LAK on r2SCAN geometries gives an In atom (bonded to 5 O; to 6 O without the defect; 2.49 Å from the defect) at an O vacancy holding one H (charge -1; as H on metal; the missing O was bonded to 2 In and 2 Ga; nearest metals Ga at 1.8 Å, Ga at 2.3 Å, In at 2.5 Å, Zn at 3.4 Å and In at 3.5 Å) in a-InGaZnO4 obtained at a quenching rate of 270 K ps⁻¹ (remark: such values missed their lab check, which had only other elements; a learned potential made the glass; the structure isn't a minimum in HSE06; it may ionize in a larger cell; metals trap two of the electrons, and in HSE06 such forms are almost never as stable as charge +1; includes a lasting rearrangement of the glass; the sign means little, as η is near 1) a ¹¹⁵In NQCC (C_Q) of 177 MHz.